- Mn-Au-Cu compound MnAu5Cu6 in No. 71, (001) surface, 11.8 Å film: r2SCAN work function 4.74 eV
- barium iridium nickel silicide BaIrNiSi2 in No. 119: r2SCAN density of states within about 0.4 eV of the Fermi level 0.504 states/eV per atom
- magnesium mercury zinc telluride Mg2HgZnTe4 in No. 156, (11-20) surface, 9.0 Å film: HSEsol calculated band gap 2.36 eV
- calcium yttrium silver sulfide CaYAgS3 in No. 11, (100) surface, 14.6 Å film: HSE06 ionization potential 6.03 eV
- Ag-Cu compound Ag2Cu5 in No. 166, (11-20) surface, 4.0 Å film: EAM (force field) surface energy 1.24 J/m2
- Ta2MoGe2Si4 in C2: MACE-MPA-0 (machine-learned potential) formation energy -0.35 eV/atom
- Mg-Pt-Al compound Mg3Pt3Al2 in No. 193, neutral Mg-on-Pt antisite (Mg_Pt), 32-atom cell: r2SCAN density of states within about 0.4 eV of the Fermi level 0.309 states/eV per atom
- Au-Ag compound Au3Ag2 in No. 83, neutral Ag monovacancy (V_Ag), 30-atom cell: r2SCAN density of states within about 0.4 eV of the Fermi level 0.253 states/eV per atom
- Zr3Ga3Al in C2/m: PBEsol (remark: without LO-TO splitting) highest zone-center phonon 357 cm-1
- Ba2HgAsBi in No. 36, (100) surface, 4.8 Å film: HSE06 calculated band gap 1.07 eV
- aluminum gallium selenide AlGa3Se6 in No. 8: PBEsol formation energy -0.61 eV/atom
- HfTeH2 in No. 160, (11-20) surface, 10.6 Å film: sX-LDA calculated smallest direct gap 1.266 eV
- Hf3V2Se9Te in No. 156: HSE03 largest spin moment on one atom 1.768 μB
- rubidium lithium rhodium fluoride RbLiRhF6 in No. 149, (11-20) surface, 5.3 Å film: PBEsol electron affinity 6.75 eV
- Ba5Ta4O15 in P-3m1, Hf substituting for Ba (site 1 of 3), 1 in 5: r2SCAN+rVV10 (remark: doubtful: it includes the strain energy of another functional's geometry) substitution energy 4.37 eV
- wolframite-type MgMoO4 in P2/c: TM (remark: doubtful) hole mass (harmonic mean over directions) 2.834 m_e